DFT results

Formula & Symmetry & Functional & Remark & Result \\
\hline
Ti3HfBa4O12 & No. 107 & DFT (r2SCAN) & has imaginary modes & optical permittivity ε_opt 5.25; RI 2.29; Δn 0.081; below-bandgap Fresnel reflectance 0.154; electronic polarisability 37.2 Å³ per formula unit; ω_LO,max 773 cm^-1 \\
AlGa2AsSe3 & No. 8 & hybrid DFT (HSE06) & - & optical permittivity ε_opt 7.04; RI 2.65; Δn 0.060; below-bandgap Fresnel reflectance 0.205; electronic polarisability 26.9 Å³ per formula unit \\